Task: estimate the SevenNet-l3i5+D3(BJ) (machine-learned potential) result for O6S2Zr [P-3m1].
Answer: formation energy per atom -1.90 eV/atom

Q: What does PET-OMat-S (machine-learned potential) give for Cd2HgS2Te [Cm] (at 1 GPa)?
A: The volume per atom is 28.9 Å3/atom.

Task: estimate the HSE12s+SOC result for BaLuO8P2 [P-3m1] (at 4 GPa).
Answer: volume per atom 14.9 Å3/atom

Task: estimate the MACE-MPA-0 (machine-learned potential) result for InMg7 [P-6m2].
Answer: Voigt–Reuss–Hill shear modulus 17.23 GPa, isotropic Young's modulus in the Voigt–Reuss–Hill (VRH) scheme 44.74 GPa, C11 59.35 GPa, C12 26.48 GPa, C13 23.52 GPa and C33 67.03 GPa